{"formula": "two-step thermal ALD of Rh on Rh(211), with a (cyclopentadienyl)dicarbonylrhodium dose followed by a N2H4 dose", "case": "doses: 10 Pa for 2 s then 100 Pa for 10 s, with 5 s purges", "xc": "a mean-field microkinetic model on optB88-vdW//rev-vdW-DF2 (worse than guessing on published processes)", "remark": "this model missed its lab check; every site acts as a step edge in the model; the precursor already loosens a ligand as it lands; the model has no sink for the precursor's carbon, so any that stays limits growth; no growth of Rh, with solid C favoured; that may be false, as this functional puts deposition too far uphill", "net Rh growth per cycle (100 °C) [atoms/nm²]": 0.031}